Simulation summary

Ti2MoPt [P4/mmm]
functional: optB88-vdW
compression modulus: 188 GPa

hexagonal Tl-Bi compound TlBi2 [P6/mmm, hexagonal]
functional: r²SCAN+D3(BJ)
compression modulus: 46 GPa

tetragonal Sc-Pd-Ga compound Sc2PdGa2 [P4/mbm, tetragonal]
functional: r²SCAN
compression modulus: 103 GPa

tetragonal Pb2SnZnSe4 (lead tin zinc selenide) [P4/mmm, tetragonal]
functional: PET-MAD-S 1.6 (machine-learned potential)
compression modulus: 48 GPa

MgHgZn2Te4 [R3m]
functional: MACE-MPA-0+D3(BJ) (machine-learned potential)
compression modulus: 46 GPa

TaCoSi [Pnma]
functional: r²SCAN
compression modulus: 253 GPa

hexagonal Ti2CrRuN4 (titanium chromium ruthenium nitride) [P-6m2, hexagonal]
functional: GGA-PBEsol
compression modulus: 305 GPa

Li4CdN2 [C2/m]
functional: MACE-MPA-0 (machine-learned potential)
compression modulus: 62 GPa